Simulation summary

Within r2SCAN, Y-doped Σ11 (113)[1-10] symmetric tilt grain boundary in fcc Cu (most compressed Cu substitutional site, solute coverage 1/0.85 nm⁻²) (remark: this method missed its lab check) is found to have an energy of the segregated solute minus that of the solute on a substitutional site in bulk Cu of 0.00 eV.